Relaxed structures from a DFT study of the aqueous cleavage of the Si-O bond of Si(OSiH3)(OH)2-OSiH3 (a cluster model of SiO2) by water; no further explicit waters

They can include metastable forms and fragments. Learned potentials proposed many of the starting structures.

The reactants' complex (10 H, 5 O and 3 Si atoms, singlet), relaxed in B3LYP-D4 in a continuum of water:
18
pbc="F F F"
O 0.285 1.982 -0.89
Si -0.19 1.217 0.461
O -0.385 2.312 1.658
O -1.64 0.514 0.261
Si -2.685 -0.677 0.711
O 0.896 0.085 0.895
Si 1.59 -1.384 0.628
O 1.427 0.431 -2.769
H 0.917 -0.381 -2.92
H 0.36 2.886 1.895
H -3.73 -0.104 1.591
H -3.309 -1.237 -0.51
H -1.949 -1.742 1.436
H 2.873 -1.198 -0.091
H 0.683 -2.23 -0.184
H 1.84 -2.027 1.939
H 2.309 0.12 -2.51
H 0.707 1.431 -1.602

The products' complex (10 H, 5 O and 3 Si atoms, singlet), relaxed in B3LYP-D4 in a continuum of water:
18
pbc="F F F"
O 0.481 0.767 1.936
Si 0.797 -0.715 1.343
O -0.308 -1.853 1.748
O 0.784 -0.661 -0.28
Si 0.736 -1.488 -1.705
O -1.451 2.005 0.49
Si -1.384 1.944 -1.179
O 2.234 -1.207 1.951
H -0.231 1.28 1.483
H -0.451 -2.054 2.685
H 1.885 -2.423 -1.778
H -0.531 -2.25 -1.803
H 0.818 -0.501 -2.804
H -1.801 0.611 -1.676
H 0.028 2.21 -1.518
H -2.271 2.981 -1.758
H 2.984 -0.592 1.938
H -2.317 1.943 0.925

An intermediate (10 H, 5 O and 3 Si atoms, singlet), relaxed in B3LYP-D4 in a continuum of water:
18
pbc="F F F"
O 0.595 1.229 1.01
Si 0.004 0.052 -0.019
O -0.402 0.373 -1.608
O 1.558 -0.527 -0.453
Si 2.433 -0.683 -1.823
O -1.598 0.25 0.561
Si -2.349 1.18 1.675
O -0.21 -1.667 0.636
H 1.558 1.323 0.98
H -1.313 0.68 -1.72
H 3.76 -1.238 -1.453
H 1.793 -1.612 -2.791
H 2.645 0.624 -2.498
H -2.217 2.629 1.369
H -3.792 0.83 1.659
H -1.826 0.941 3.046
H 0.427 -2.382 0.463
H -1.064 -2 0.964

An intermediate (10 H, 5 O and 3 Si atoms, singlet), relaxed in B3LYP-D4 in a continuum of water:
18
pbc="F F F"
O -1.361 1.799 0.667
Si -1.079 0.29 0.007
O -1.559 -1.092 0.816
O 0.533 0.166 0.632
Si 1.23 -0.53 1.943
O -0.163 0.075 -1.583
Si 1.551 -0.134 -1.736
O -2.44 0.392 -1.037
H -0.682 2.102 1.286
H -2.462 -1.373 0.612
H 1.25 -2.01 1.84
H 0.519 -0.145 3.19
H 2.63 -0.044 2.015
H 2.259 1.068 -1.274
H 1.973 -1.383 -1.084
H 1.677 -0.266 -3.205
H -3.155 0.953 -0.705
H -0.72 0.131 -2.383
